[r²SCAN] CuKAsO₄ (Cc), element: K: mean binding energy of the K = 4.54 eV per atom, mean voltage for removing all the K = 4.54 V, swelling with the K, against the emptied crystal = 34.1 %, energy above rivals with all the K removed = 117 meV per atom, mean voltage of taking out all its K = 4.54 V